Relaxed structures from a DFT study of interstitial H near the interface of nitrided SiO2 on 4H-SiC(11-20)

They can include metastable forms and reference structures, such as a clean host or a free molecule. Learned potentials proposed many of the starting structures, and made any amorphous part.

A periodic cell (C68H5N12O60Si107, net moment 1 μB), relaxed in HSE06:
252
Lattice="10.6618 0 0 0 10.0772 0 0.2082 1.0451 27.3764" pbc="T T T"
Si 2.634 0.168 0.615
C 2.723 2.129 0.579
Si 8.014 0.402 0.742
Si 0.95 2.881 0.655
Si 9.953 5.386 0.694
Si 6.2 7.814 0.727
C 6.303 9.688 0.718
Si 6.263 2.85 0.801
Si 4.591 5.281 0.797
Si 0.94 7.841 0.786
N 7.847 2.149 0.929
N 0.875 4.641 0.869
N 6.211 4.601 0.916
N 4.63 7.032 0.925
N 10.017 7.134 0.917
N 1.007 9.603 0.869
C 0.039 2.125 2.145
C 8.934 4.666 2.133
C 3.62 9.656 2.139
Si 0.076 0.236 2.184
Si 5.376 0.261 2.213
Si 3.58 2.741 2.214
Si 8.91 2.775 2.189
C 3.581 4.638 2.233
Si 1.818 5.271 2.216
Si 7.165 5.281 2.211
C 1.879 7.151 2.231
C 7.209 7.168 2.163
Si 3.65 7.749 2.22
Si 8.984 7.796 2.193
C 8.964 9.698 2.167
C 5.344 2.143 2.259
Si 2.719 0.216 3.718
Si 8.069 0.246 3.741
C 2.691 2.114 3.735
Si 0.917 2.749 3.731
Si 9.822 5.281 3.732
Si 6.301 7.796 3.739
C 0.939 9.684 3.749
C 6.287 9.688 3.736
C 8.062 2.148 3.759
Si 6.271 2.764 3.771
C 0.934 4.642 3.757
C 6.285 4.658 3.768
Si 4.495 5.272 3.77
C 4.521 7.172 3.775
C 9.833 7.181 3.758
Si 0.959 7.791 3.761
Si 0.06 0.238 5.288
Si 5.394 0.237 5.276
C 0.048 2.131 5.281
C 5.379 2.132 5.293
Si 3.598 2.748 5.279
Si 8.938 2.76 5.294
C 3.604 4.638 5.295
C 8.939 4.649 5.277
Si 1.827 5.271 5.289
Si 7.165 5.282 5.295
C 1.844 7.168 5.291
C 7.178 7.175 5.279
Si 3.621 7.794 5.295
Si 8.951 7.798 5.29
C 3.614 9.683 5.268
C 8.945 9.687 5.281
C 2.715 2.131 6.821
C 8.046 2.135 6.829
Si 0.94 2.755 6.819
Si 6.269 2.759 6.823
C 0.941 4.643 6.824
C 6.274 4.648 6.827
Si 4.497 5.275 6.827
Si 9.831 5.279 6.817
C 4.506 7.171 6.829
C 9.838 7.172 6.821
Si 0.952 7.795 6.821
Si 6.281 7.797 6.812
C 0.947 9.684 6.828
C 6.278 9.685 6.813
Si 2.722 10.315 6.814
Si 8.054 10.318 6.818
C 1.842 7.171 8.349
C 7.174 7.173 8.342
Si 5.387 10.319 8.345
C 5.379 2.135 8.35
C 10.713 2.131 8.357
Si 3.604 2.756 8.362
Si 8.937 2.756 8.364
C 3.606 4.645 8.359
C 8.939 4.645 8.354
Si 1.831 5.276 8.356
Si 7.165 5.28 8.356
Si 3.616 7.796 8.361
Si 8.948 7.796 8.351
C 3.611 9.686 8.355
C 8.945 9.685 8.354
Si 10.72 10.316 8.369
C 2.711 2.132 9.905
C 8.044 2.134 9.902
Si 0.932 2.751 9.899
Si 6.267 2.761 9.88
C 0.938 4.641 9.888
C 6.273 4.65 9.889
Si 4.499 5.278 9.89
Si 9.825 5.273 9.892
C 4.513 7.175 9.896
C 9.842 7.169 9.88
Si 0.957 7.794 9.882
Si 6.288 7.799 9.874
C 0.948 9.683 9.917
C 6.28 9.687 9.872
Si 2.723 10.314 9.901
Si 8.057 10.318 9.891
C 5.382 2.145 11.404
C 10.708 2.13 11.438
Si 3.594 2.76 11.445
C 8.922 4.639 11.434
C 3.617 4.653 11.425
Si 1.834 5.269 11.414
Si 7.151 5.284 11.424
C 1.853 7.174 11.399
C 7.181 7.181 11.399
Si 3.633 7.795 11.437
Si 8.967 7.798 11.411
C 3.613 9.691 11.443
C 8.943 9.691 11.429
Si 5.399 10.322 11.401
Si 8.924 2.745 11.451
Si 10.72 10.31 11.468
Si 9.842 5.285 12.94
C 9.891 7.17 12.94
C 6.295 9.69 12.939
C 2.674 2.135 13.021
C 8.015 2.126 13.021
Si 0.903 2.73 13.01
Si 6.245 2.768 12.956
C 0.925 4.633 12.953
C 6.264 4.658 12.999
Si 4.478 5.285 12.984
C 4.556 7.168 12.998
Si 1.001 7.782 12.955
Si 6.319 7.795 12.951
Si 2.709 10.331 12.988
Si 8.07 10.297 12.991
C 0.952 9.671 13.067
N 5.221 2.139 14.223
N 2.022 7.098 14.21
N 7.321 7.134 14.244
N 10.542 1.984 14.293
N 3.491 4.622 14.3
N 9.003 9.573 14.327
Si 1.876 5.36 14.397
Si 7.238 5.381 14.442
Si 8.926 7.814 14.407
Si 5.348 10.46 14.354
Si 8.968 2.771 14.516
Si 3.639 2.87 14.466
C 8.997 4.672 14.53
Si 3.589 7.818 14.459
C 3.653 9.684 14.462
Si 10.59 10.307 14.548
H 1.347 3.102 14.988
H 3.145 10.038 15.367
O 6.339 10.134 15.578
O 0.905 5.227 15.724
O 9.614 7.127 15.73
H 8.398 2.28 15.787
O 6.463 4.944 15.789
Si 9.964 5.526 15.902
O 4.17 7.326 15.893
O 3.266 2.485 16.029
O 0.436 9.909 16.071
O 4.167 4.691 17.128
Si 5.747 5.064 17.213
Si 6.373 10.031 17.159
Si 3.373 3.321 17.429
O 9.532 5.084 17.396
Si 4.629 7.601 17.412
O 5.115 9.128 17.604
O 7.744 9.352 17.605
O 5.839 6.58 17.744
Si 0.527 9.969 17.707
O 6.387 1.424 17.774
O 0.407 1.438 18.124
O 1.917 3.555 18.054
O 6.429 4.016 18.228
O 1.939 9.414 18.264
O 3.426 7.334 18.454
O 10.06 9.156 18.548
O 4.241 2.55 18.564
Si 5.853 2.593 18.721
Si 0.951 2.665 19
Si 9.873 5.032 18.972
Si 8.516 9.29 19.012
O 0.437 6.038 19.317
Si 2.741 8.497 19.336
O 10.321 3.542 19.401
O 7.894 8.026 19.797
O 8.623 5.497 19.898
O 8.272 10.589 19.957
O 3.936 9.303 20.06
O 6.355 2.366 20.219
O 1.795 2.187 20.286
O 1.789 7.894 20.498
Si 0.66 6.779 20.742
Si 8.436 6.865 20.765
Si 7.217 1.221 20.967
O 9.903 7.398 21.228
O 6.134 10.178 21.437
Si 4.556 9.789 21.464
O 3.732 1.044 21.818
Si 2.345 1.847 21.751
O 1.029 5.708 21.903
O 7.469 6.624 22.026
O 8.057 1.969 22.134
O 1.177 0.985 22.48
O 4.318 8.605 22.536
O 2.664 3.168 22.635
O 9.684 4.118 22.669
O 7.006 4.229 22.95
Si 8.324 3.283 23.052
Si 0.184 5.159 23.174
Si 6.845 5.808 23.292
O 5.312 6.325 23.551
Si 4.943 7.9 23.841
O 10.189 6.368 23.99
O 6.394 8.543 24.072
Si 1.022 10.857 24.075
Si 2.328 3.398 24.2
O 1.218 4.551 24.244
O 10.136 10.739 24.448
O 1.9 9.6 24.537
O 8.571 2.789 24.579
O 7.698 5.998 24.665
O 1.653 2.07 24.821
O 7.564 10.524 25.031
O 3.605 3.748 25.107
Si 9.103 6.666 25.126
O 4 8.238 25.126
O 8.887 8.264 25.062
Si 8.891 1.34 25.206
Si 7.433 8.937 25.213
Si 2.845 9.181 25.776
Si 4.045 3.993 26.638
O 9.54 6.132 26.59
O 6.908 8.406 26.637
O 3.387 10.494 26.627
O 9.163 1.329 26.792
O 5.594 3.473 26.85
H 0.419 3.618 26.794
O 1.889 8.376 26.804
O 4.116 5.618 26.866
H 5.973 11.079 27.203

A periodic cell (C68H5N12O60Si107, net moment 1 μB), relaxed in HSE06:
252
Lattice="10.6618 0 0 0 10.0772 0 0.2082 1.0451 27.3764" pbc="T T T"
Si 2.631 0.162 0.611
C 2.72 2.122 0.571
Si 0.946 2.872 0.648
Si 8.01 0.392 0.747
Si 9.951 5.38 0.691
Si 6.195 7.806 0.724
C 6.3 9.679 0.716
Si 6.26 2.841 0.795
Si 4.588 5.272 0.791
Si 0.94 7.832 0.784
N 7.843 2.139 0.924
N 0.871 4.633 0.863
N 6.208 4.591 0.91
N 4.627 7.022 0.92
N 10.017 7.127 0.914
N 1.006 9.594 0.864
C 0.036 2.115 2.136
C 8.932 4.656 2.128
C 3.617 9.646 2.133
Si 0.073 0.226 2.178
Si 5.372 0.251 2.209
Si 3.577 2.732 2.206
Si 8.907 2.765 2.182
C 3.579 4.628 2.227
Si 1.816 5.261 2.21
Si 7.162 5.271 2.206
C 1.877 7.14 2.227
C 7.207 7.158 2.157
Si 3.647 7.739 2.215
Si 8.982 7.786 2.189
C 8.961 9.687 2.167
C 5.34 2.133 2.253
Si 2.716 0.204 3.71
Si 8.066 0.235 3.737
C 2.688 2.103 3.724
Si 0.914 2.738 3.721
C 0.932 4.63 3.75
Si 9.82 5.269 3.727
Si 6.299 7.784 3.733
C 0.936 9.672 3.742
C 6.285 9.676 3.731
C 8.059 2.137 3.751
Si 6.268 2.753 3.764
C 6.282 4.647 3.763
Si 4.493 5.261 3.764
C 4.519 7.161 3.768
C 9.831 7.169 3.753
Si 0.957 7.78 3.756
Si 0.057 0.225 5.279
Si 5.391 0.224 5.269
C 0.044 2.118 5.268
C 5.376 2.119 5.284
Si 3.595 2.735 5.266
Si 8.935 2.747 5.285
C 3.602 4.625 5.288
C 8.937 4.636 5.271
Si 1.825 5.258 5.283
Si 7.163 5.269 5.29
C 1.842 7.155 5.285
C 7.176 7.162 5.273
Si 3.62 7.781 5.287
Si 8.949 7.785 5.284
C 3.612 9.67 5.258
C 8.943 9.674 5.275
C 2.71 2.116 6.802
C 8.042 2.121 6.818
Si 0.936 2.74 6.804
Si 6.266 2.745 6.815
C 0.94 4.629 6.817
C 6.272 4.634 6.824
Si 4.495 5.261 6.821
Si 9.829 5.264 6.811
C 4.505 7.156 6.82
C 9.837 7.158 6.814
Si 0.95 7.78 6.814
Si 6.279 7.783 6.805
C 0.945 9.669 6.817
C 6.275 9.671 6.805
Si 2.719 10.3 6.801
Si 8.051 10.304 6.81
C 5.373 2.12 8.34
C 10.707 2.115 8.337
Si 3.598 2.74 8.34
C 8.937 4.63 8.348
Si 1.83 5.26 8.35
C 1.84 7.154 8.341
C 7.172 7.158 8.334
Si 8.947 7.781 8.344
C 3.608 9.668 8.338
C 8.941 9.67 8.346
Si 5.383 10.303 8.336
Si 8.932 2.741 8.352
C 3.605 4.63 8.354
Si 7.164 5.265 8.355
Si 3.615 7.779 8.351
Si 10.716 10.299 8.356
C 2.709 2.117 9.872
C 8.03 2.117 9.884
Si 0.928 2.733 9.874
Si 6.26 2.745 9.87
C 0.938 4.623 9.883
C 6.274 4.634 9.895
Si 4.499 5.262 9.887
Si 9.824 5.258 9.886
C 4.514 7.154 9.883
C 9.841 7.152 9.871
Si 0.957 7.775 9.874
Si 6.286 7.782 9.865
C 0.945 9.665 9.902
C 6.275 9.67 9.865
Si 2.721 10.297 9.879
Si 8.05 10.301 9.88
C 5.377 2.13 11.4
C 10.674 2.106 11.389
Si 3.588 2.744 11.414
Si 8.908 2.729 11.426
C 3.619 4.638 11.43
C 8.925 4.625 11.432
Si 1.836 5.246 11.413
Si 7.153 5.274 11.434
C 1.855 7.151 11.391
C 7.177 7.168 11.393
Si 3.636 7.773 11.421
Si 8.965 7.78 11.403
C 3.614 9.659 11.41
C 8.931 9.671 11.419
Si 5.393 10.306 11.395
Si 10.706 10.284 11.448
C 2.583 2.059 12.848
Si 0.858 2.695 12.941
Si 6.254 2.754 12.942
Si 9.854 5.265 12.941
C 9.896 7.148 12.926
Si 0.999 7.756 12.945
Si 6.322 7.797 12.945
C 6.289 9.691 12.943
Si 2.686 10.285 12.931
C 8.022 2.117 13.003
C 0.946 4.598 12.961
C 6.268 4.651 13.034
Si 4.481 5.281 12.983
C 4.56 7.166 12.992
C 0.937 9.637 13.044
Si 8.07 10.289 12.986
H 3.023 2.395 13.773
N 5.239 2.133 14.222
N 2.022 7.076 14.208
N 7.345 7.153 14.222
N 10.571 1.99 14.274
N 9.015 9.572 14.319
N 3.544 4.652 14.355
Si 1.903 5.337 14.405
Si 8.952 7.813 14.395
C 3.626 9.691 14.431
Si 5.322 10.457 14.354
Si 8.994 2.756 14.497
C 9.006 4.66 14.529
Si 7.266 5.412 14.463
Si 3.586 7.818 14.455
Si 10.602 10.321 14.528
Si 4.432 3.353 15.184
H 3.102 10.065 15.321
O 6.293 10.166 15.607
O 0.926 5.142 15.713
O 9.652 7.106 15.707
H 8.417 2.255 15.763
O 6.556 5.148 15.891
Si 9.992 5.5 15.894
O 4.185 7.369 15.9
O 0.445 9.932 16.058
O 3.401 2.647 16.275
Si 6.289 10.132 17.194
O 4.163 4.876 17.32
Si 5.781 5.191 17.294
O 9.56 5.085 17.397
Si 4.6 7.677 17.43
O 5.036 9.219 17.622
Si 3.384 3.493 17.682
O 7.671 9.501 17.668
Si 0.511 10.032 17.69
O 6.216 1.539 17.785
O 5.846 6.715 17.816
O 0.397 1.513 18.079
O 1.888 3.668 18.2
O 6.47 4.117 18.274
O 1.909 9.49 18.294
O 3.377 7.397 18.445
O 10.028 9.22 18.511
Si 5.871 2.718 18.812
O 4.252 2.793 18.856
Si 0.899 2.695 19.04
Si 9.857 5.054 18.981
Si 8.503 9.357 19.03
O 0.426 6.052 19.336
Si 2.71 8.553 19.347
O 10.262 3.558 19.445
O 7.892 8.076 19.796
O 8.598 5.546 19.877
O 8.323 10.628 20.021
O 3.914 9.345 20.072
O 1.731 2.148 20.304
O 6.481 2.453 20.257
O 1.765 7.932 20.506
Si 0.649 6.805 20.754
Si 8.423 6.905 20.757
Si 7.256 1.26 21.013
O 9.889 7.422 21.235
O 6.126 10.238 21.421
Si 4.552 9.831 21.466
O 3.723 1.079 21.833
Si 2.316 1.848 21.763
O 1.028 5.739 21.918
O 7.455 6.648 22.014
O 8.077 1.97 22.214
O 1.167 0.97 22.497
O 4.33 8.638 22.532
O 2.615 3.183 22.631
O 9.691 4.141 22.702
O 7.016 4.25 22.963
Si 8.334 3.309 23.098
Si 0.191 5.189 23.194
Si 6.846 5.833 23.287
O 5.312 6.348 23.545
Si 4.948 7.922 23.834
O 10.198 6.404 24
O 6.4 8.566 24.064
Si 1.007 10.861 24.091
Si 2.313 3.408 24.204
O 1.225 4.582 24.266
O 10.118 10.755 24.451
O 8.576 2.824 24.629
O 1.881 9.603 24.554
O 7.701 6.03 24.657
O 1.634 2.082 24.826
O 7.552 10.548 25.045
O 3.606 3.738 25.097
Si 9.103 6.693 25.13
O 4 8.25 25.117
O 8.889 8.291 25.074
Si 8.885 1.357 25.223
Si 7.43 8.958 25.215
Si 2.843 9.181 25.778
Si 4.044 3.984 26.63
O 9.532 6.138 26.588
O 6.897 8.406 26.628
O 3.388 10.493 26.623
O 9.17 1.316 26.805
O 5.592 3.464 26.843
H 0.414 3.613 26.788
O 1.897 8.366 26.807
O 4.115 5.609 26.858
H 5.972 11.072 27.201

A periodic cell (C68H5N12O60Si107, charge -1), relaxed in HSE06:
252
Lattice="10.6618 0 0 0 10.0772 0 0.2082 1.0451 27.3764" pbc="T T T"
Si 2.633 0.167 0.616
C 2.722 2.128 0.577
Si 8.014 0.4 0.746
Si 0.949 2.879 0.656
Si 9.953 5.385 0.695
Si 6.2 7.812 0.729
C 6.303 9.685 0.717
Si 6.262 2.848 0.802
Si 4.591 5.279 0.797
Si 0.94 7.839 0.786
N 7.847 2.147 0.926
N 0.875 4.64 0.866
N 6.211 4.599 0.912
N 4.63 7.03 0.921
N 10.017 7.132 0.914
N 1.007 9.601 0.867
C 0.039 2.123 2.142
C 8.934 4.663 2.131
C 3.619 9.653 2.136
Si 0.076 0.234 2.186
Si 5.376 0.258 2.215
Si 3.58 2.739 2.215
Si 8.909 2.772 2.19
C 3.581 4.636 2.23
Si 1.818 5.268 2.217
Si 7.164 5.278 2.211
C 1.879 7.148 2.228
C 7.21 7.166 2.161
Si 3.65 7.746 2.221
Si 8.984 7.793 2.195
C 8.964 9.696 2.167
C 5.343 2.14 2.256
Si 2.719 0.213 3.72
Si 8.069 0.243 3.744
C 2.69 2.112 3.732
Si 0.916 2.747 3.733
Si 9.822 5.278 3.734
Si 6.301 7.793 3.741
C 0.939 9.682 3.747
C 6.287 9.685 3.734
C 8.062 2.146 3.756
Si 6.27 2.762 3.772
C 0.934 4.64 3.753
C 6.285 4.656 3.764
Si 4.495 5.269 3.771
C 4.521 7.17 3.771
C 9.834 7.179 3.755
Si 0.96 7.788 3.763
Si 0.06 0.234 5.292
Si 5.393 0.234 5.279
C 0.047 2.128 5.277
C 5.379 2.129 5.288
Si 3.598 2.745 5.281
Si 8.937 2.756 5.297
C 3.604 4.635 5.29
C 8.939 4.646 5.273
Si 1.827 5.268 5.292
Si 7.166 5.278 5.296
C 1.844 7.165 5.288
C 7.178 7.172 5.275
Si 3.622 7.791 5.297
Si 8.952 7.795 5.293
C 3.614 9.681 5.265
C 8.945 9.684 5.279
C 2.713 2.127 6.816
C 8.046 2.132 6.825
Si 0.939 2.751 6.823
Si 6.268 2.756 6.825
C 0.942 4.64 6.819
C 6.275 4.645 6.821
Si 4.497 5.271 6.828
Si 9.832 5.275 6.821
C 4.506 7.168 6.824
C 9.839 7.169 6.819
Si 0.952 7.791 6.826
Si 6.281 7.794 6.815
C 0.947 9.68 6.826
C 6.277 9.682 6.809
Si 2.721 10.312 6.818
Si 8.054 10.315 6.823
C 5.377 2.132 8.343
C 1.842 7.166 8.347
C 7.175 7.17 8.335
Si 5.386 10.316 8.349
C 10.712 2.127 8.353
Si 3.601 2.753 8.366
Si 8.937 2.752 8.369
C 3.607 4.641 8.351
C 8.94 4.642 8.35
Si 1.832 5.27 8.361
Si 7.166 5.277 8.357
Si 3.616 7.792 8.364
Si 8.949 7.792 8.357
C 3.609 9.683 8.351
C 8.944 9.681 8.352
Si 10.72 10.311 8.376
C 2.708 2.129 9.9
C 8.041 2.13 9.898
Si 0.93 2.745 9.908
Si 6.265 2.759 9.881
C 0.943 4.635 9.883
C 6.274 4.647 9.88
Si 4.497 5.273 9.891
Si 9.832 5.267 9.897
C 4.513 7.171 9.887
C 9.844 7.164 9.879
Si 0.959 7.787 9.892
Si 6.288 7.795 9.875
C 0.947 9.676 9.914
C 6.278 9.683 9.869
Si 2.721 10.312 9.905
Si 8.055 10.314 9.896
C 5.377 2.143 11.392
C 10.701 2.114 11.434
C 3.62 4.648 11.415
C 8.93 4.636 11.427
Si 1.834 5.263 11.43
Si 7.163 5.28 11.419
C 1.852 7.166 11.399
C 7.184 7.179 11.39
Si 3.628 7.793 11.437
Si 8.97 7.794 11.42
C 3.609 9.687 11.436
C 8.939 9.686 11.428
Si 5.393 10.323 11.404
Si 8.922 2.74 11.456
Si 3.589 2.754 11.456
Si 10.72 10.297 11.478
C 0.917 4.616 12.933
Si 9.851 5.279 12.947
C 9.887 7.164 12.949
Si 6.31 7.803 12.941
C 6.289 9.696 12.938
C 2.664 2.125 13.009
C 8.002 2.13 13.019
Si 0.898 2.724 13.02
Si 6.221 2.765 12.964
C 6.284 4.658 12.973
Si 4.511 5.297 12.961
C 4.561 7.175 12.974
Si 1.018 7.735 12.996
Si 2.702 10.325 12.992
Si 8.06 10.306 12.992
C 0.95 9.648 13.071
N 5.174 2.139 14.197
N 2.029 7.011 14.214
N 7.304 7.138 14.229
N 10.539 1.978 14.289
N 3.612 4.664 14.283
N 8.992 9.58 14.321
Si 5.318 10.477 14.349
Si 7.235 5.381 14.424
Si 3.561 7.771 14.447
Si 8.905 7.824 14.402
Si 8.979 2.768 14.511
Si 3.546 2.918 14.503
C 8.99 4.677 14.53
Si 1.885 5.14 14.475
C 3.641 9.653 14.455
Si 10.583 10.318 14.535
H 1.823 3.534 14.914
H 3.128 10.012 15.356
O 6.315 10.16 15.583
H 8.396 2.279 15.78
O 6.46 4.95 15.778
O 0.85 5.339 15.784
O 9.534 7.156 15.755
Si 9.925 5.562 15.911
O 4.193 7.315 15.882
O 3.41 2.418 16.098
O 0.418 9.902 16.068
O 4.168 4.693 17.156
Si 5.749 5.064 17.2
Si 6.351 10.041 17.158
O 9.455 5.114 17.407
Si 4.632 7.593 17.397
Si 3.401 3.302 17.452
O 5.111 9.12 17.613
O 7.73 9.372 17.608
O 5.843 6.577 17.75
Si 0.514 9.963 17.693
O 6.356 1.417 17.816
O 1.924 3.533 18.042
O 0.385 1.425 18.134
O 6.447 4.019 18.215
O 1.927 9.415 18.262
O 3.426 7.331 18.445
O 10.053 9.146 18.547
O 4.247 2.597 18.656
Si 5.861 2.615 18.743
Si 0.941 2.665 18.979
Si 9.847 5.037 18.959
Si 8.51 9.291 19.004
O 0.415 6.042 19.308
Si 2.737 8.493 19.318
O 10.314 3.549 19.379
O 7.889 8.026 19.796
O 8.619 5.489 19.929
O 8.282 10.582 19.972
O 3.925 9.304 20.056
O 6.401 2.402 20.235
O 1.77 2.195 20.286
O 1.79 7.887 20.489
Si 0.652 6.781 20.727
Si 8.435 6.87 20.765
Si 7.228 1.227 20.966
O 9.902 7.406 21.231
Si 4.55 9.798 21.45
O 6.125 10.196 21.427
Si 2.334 1.853 21.738
O 3.719 1.047 21.813
O 1.023 5.71 21.895
O 7.471 6.638 22.035
O 8.063 1.958 22.155
O 1.17 0.992 22.481
O 4.322 8.615 22.531
O 2.66 3.169 22.632
O 9.688 4.112 22.677
O 7.012 4.234 22.952
Si 8.326 3.281 23.056
Si 0.185 5.162 23.167
Si 6.847 5.814 23.291
O 5.312 6.331 23.55
Si 4.943 7.907 23.834
O 10.186 6.368 23.989
O 6.394 8.549 24.073
Si 1.019 10.864 24.073
Si 2.327 3.402 24.195
O 1.225 4.562 24.239
O 1.897 9.607 24.537
O 10.134 10.744 24.451
O 8.569 2.795 24.589
O 7.695 6.002 24.669
O 1.647 2.078 24.82
O 7.564 10.526 25.034
O 3.605 3.748 25.104
Si 9.102 6.667 25.125
O 3.997 8.243 25.119
O 8.888 8.265 25.061
Si 8.89 1.344 25.21
Si 7.434 8.939 25.214
Si 2.843 9.184 25.774
Si 4.044 3.991 26.637
O 9.541 6.133 26.588
O 6.909 8.405 26.636
O 3.387 10.496 26.623
O 9.164 1.327 26.794
O 5.594 3.471 26.847
H 0.42 3.618 26.793
O 1.888 8.377 26.8
O 4.117 5.616 26.863
H 5.974 11.077 27.203
